[DFT-r2SCAN] Pt1 Si2 Sr2 (C2/m, no. 12): absorption cross section per particle volume (C_abs/V) for a small sphere immersed in water, 400 to 700 nm = 21 μm²/μm³, absorption cross section per particle volume (C_abs/V) for a small sphere immersed in water, 700 to 1350 nm = 9.7 μm²/μm³
[DFT-r2SCAN] Co3 Ga16 Y4 (P4/mmm, no. 123): absorptive part of the interband relative permittivity at 0.5 eV = 33, absorptive part of the interband relative permittivity at 0.75 eV = 32, absorptive part of the interband relative permittivity at 1 eV = 42, absorptive part of the interband relative permittivity at 1.25 eV = 38, absorptive part of the interband relative permittivity at 1.5 eV = 38, absorptive part of the interband relative permittivity at 2 eV = 30
[DFT-r2SCAN] Ir1 La2 Rh3 Sb4 (P-4m2, no. 115): Rh–Sb nearest-neighbor distance = 2.59 Å, Ir–Sb nearest-neighbor distance = 2.67 Å, La–Sb nearest-neighbor distance = 3.44 Å
[r²SCAN+rVV10] CdC6O4Cl2·3H2O (C2/c): Cd 4d electron count per atom (filled states) = 10, Cd 4d-band center vs. VBM (occupied states) = -7.04 eV, H 1s electron count per atom (filled states) = 0.4, H 1s-band center vs. VBM (occupied states) = -8.38 eV, C 2p electron count per atom (filled states) = 2.2, C 2p-band center vs. VBM (occupied states) = -5.97 eV
[r²SCAN+rVV10] ScGeTe3 (P21/m): elastic stiffness constant C11 = 68.2 GPa, elastic stiffness constant C12 = 15.9 GPa, elastic stiffness constant C13 = 21.1 GPa, elastic stiffness constant C22 = 72.0 GPa, elastic stiffness constant C23 = 18.9 GPa, elastic stiffness constant C33 = 35.8 GPa
[r²SCAN+rVV10] Ba2NBr (R-3m): bulk modulus = 45 GPa
[DFT-r2SCAN] La1 Mg1 Sn6 (P4/mmm, no. 123): atomic volume = 27 Å^3/atom
[DFT-r2SCAN] As2 Cr1 Hf1 (P-3m1, no. 164): absolute value of the spin moment μS at the Cr site (SOC included) = 3.05 μ_B
[DFT-r2SCAN] Al1 Cs1 Ge1 O4 (Imm2, no. 44): m*_DOS (electrons) = 0.42 m0, NC (300 K) = 6.9e+18 cm^-3, energy separation between the two lowest conduction bands = 1.91 eV, mh = 11 m0, mdh* = 15 m0, valence band effective density of states Nv at room temperature = 1.5e+21 cm^-3
[DFT-r2SCAN] Mo1 Ru5 Zr6 (Cmmm, no. 65) (remark: metallic, and in good metals electrons carry most of the heat): Pugh's ratio B/G = 2.21, compressional wave velocity = 5.73 km s⁻¹, shear wave velocity = 3.04 km s⁻¹, Debye sound velocity vD = 3.40 km s⁻¹, Debye temperature θD = 390 K, amorphous limit of the lattice thermal conductivity = 0.98 W/(m K)
[DFT-r2SCAN] Ti3V (Cmcm): ħω_p = 3.09 eV, root-mean-square Fermi velocity = 2.55 ×10⁵ m/s, ρλ = 14.6 ×10⁻¹⁶ Ω m², lowest Drude plasma frequency = 2.72 eV, max. plasma freq. = 3.63 eV, figure of merit ρλ along the optimal transport axis = 10.5 ×10⁻¹⁶ Ω m²
[DFT-r2SCAN] Cu1 Ir1 Ti4 (P4/mmm, no. 123): electronic density of states N(EF) with SO coupling = 0.47 per eV per atom, spin-orbit-corrected cohesive energy E_coh = 5.24 eV atom⁻¹
[DFT-r2SCAN] PuNi3-type GdCo₃, 155Gd nuclear gamma resonance (NGR) spectrum: mean isomer shift δ with respect to a source in SmPd₃ = 0.10 mm/s
[r²SCAN+rVV10] RbLi2SeCl (I4mm): Li–Se nearest-neighbor distance = 2.45 Å, Li–Cl nearest-neighbor distance = 2.52 Å, Rb–Se nearest-neighbor distance = 3.53 Å
[r²SCAN+U] babingtonite (Ca₂Fe₂Si₅O₁₄(OH)): m*_DOS (electrons) = 22 m0, NC (300 K) = 2.7e+21 cm^-3, ΔE to next CB (same spin) = 0.00 eV, mdh* = 17 m0, valence band effective density of states Nv at room temperature = 1.8e+21 cm^-3, energy offset ΔE to the next same-spin valence band = 0.04 eV
[r²SCAN+U] As1 Ca1 Co1 F1 O4 (C2/c, no. 15): atomic volume = 12 Å^3/atom
[DFT-r2SCAN] Sc8P3NSe4 (R-3m): shear modulus = 70.7 GPa, Young's modulus = 172 GPa, negative ratio of transverse to axial strain = 0.22, ρ_calc = 4.37 g/cm³, bulk modulus = 101 GPa, universal elastic anisotropy index = 0.22
[DFT-r2SCAN] Cu1 F6 Ir1 (P-1, no. 2): average electron effective mass = 4.90 m0
[DFT-r2SCAN] La2MgCo (P4/mmm): PDOS(EF) of lanthanum 5d orbitals per eV per atom of La = 0.71, PDOS(EF) of lanthanum 4f orbitals per eV per atom of La = 0.098, PDOS(EF) of cobalt 3d orbitals per eV per atom of Co = 0.28
[r²SCAN+rVV10] As1 Br5 Fr2 (I4mm, no. 107): m* of holes parallel to the (001) plane = 1.5 m0
[r²SCAN+rVV10] Ba3 Ge2 Te6 (I4/mmm, no. 139): formation energy from the elements = -1.1 eV atom⁻¹
[DFT-HSE06] Cs1 F6 In1 Pb1 (Imma, no. 74): theoretical bandgap energy = 5.1 eV
[DFT-r2SCAN] Mo1 Ru1 (Cmmm, no. 65) (remark: metallic, and in good metals electrons carry most of the heat): Pugh's ratio B/G = 2.59, compressional wave velocity = 6.31 km s⁻¹, shear wave velocity = 3.18 km s⁻¹, Debye sound velocity vD = 3.57 km s⁻¹, Debye temperature θD = 435 K, amorphous limit of the lattice thermal conductivity = 1.2 W/(m K)
[DFT-r2SCAN] Ga1 Se4 Y5 (I4/m, no. 87): absorptive part of the interband relative permittivity at 3 eV = 6.4, absorptive part of the interband relative permittivity at 5 eV = 5.8